Task: estimate the r²SCAN + spin-orbit coupling result for mobile electrons in CuCdAlTe<sub>3</sub> (Cm).
Answer: Seebeck coefficient (1e+18 cm⁻³ doping, 900 K) -529 uV/K, Seebeck coefficient (1e+19 cm⁻³ doping, 900 K) -353 uV/K, Seebeck coefficient (1e+20 cm⁻³ doping, 900 K) -209 uV/K and Seebeck coefficient (1e+21 cm⁻³ doping, 900 K) -77 uV/K

Q: What does r²SCAN + spin-orbit coupling give for electrons in Al5O6(BO3) (Cmc21)?
A: The Seebeck coefficient (1e+18 cm⁻³ doping, 900 K) is -546 uV/K, the Seebeck coefficient (1e+19 cm⁻³ doping, 900 K) is -350 uV/K and the Seebeck coefficient (1e+20 cm⁻³ doping, 900 K) is -166 uV/K.

Q: What does r²SCAN + spin-orbit coupling give for p-type conduction in Ca<sub>2</sub>Pd<sub>3</sub>Ge (R-3m) (remark: The undoped crystal's own electrons and holes change the coefficient by 10 μV/K or more up to 10²¹ per cm³ at 300 K, up to 10²¹ at 600 K and up to 10²¹ at 900 K, and the second set's often at heavier doping and lower temperature too. Those values, of which some even have their sign reversed, hang on the overlap, and on giving electrons and holes the same relaxation time)?
A: The Seebeck coefficient (1e+18 cm⁻³ doping, 900 K) is -17 uV/K, the Seebeck coefficient (1e+19 cm⁻³ doping, 900 K) is -17 uV/K, the Seebeck coefficient (1e+20 cm⁻³ doping, 900 K) is -17 uV/K and the Seebeck coefficient (1e+21 cm⁻³ doping, 900 K) is -14 uV/K.

Q: What does r²SCAN + spin-orbit coupling give for holes in SnGe2O6 (C2/c)?
A: The Seebeck coefficient (1e+18 cm⁻³ doping, 900 K) is 829 uV/K, the Seebeck coefficient (1e+19 cm⁻³ doping, 900 K) is 631 uV/K, the Seebeck coefficient (1e+20 cm⁻³ doping, 900 K) is 433 uV/K and the Seebeck coefficient (1e+21 cm⁻³ doping, 900 K) is 240 uV/K.